Simulation summary

r2SCAN ΔSCF on r2SCAN+rVV10 geometries predicts that a surface Hf atom (bonded to 5 O and N, and to S of the adsorbate; 1.2 Å below the adsorbate-free surface's top heavy atom) beside intact adsorbed EtSH on aminated (001)-oriented monoclinic HfO2 with surface densities of 3.8 nm⁻² for bridging NH2 and 3.8 nm⁻² for bridging OH (adsorbed at an areal density of 0.95/nm²) (remark: its lab check passed, but had no case like this; the surface is metastable, as it has a lower form; less sure for a transition metal in a compound) has a Hf 4f7/2 binding energy shift relative to the substrate peak of -0.20 eV, a Hf 4f7/2 BE shift from the substrate line (initial-state part only) of -0.28 eV and a Hf 4f7/2 XPS shift due to final-state effects, measured from the substrate's own peak of 0.08 eV.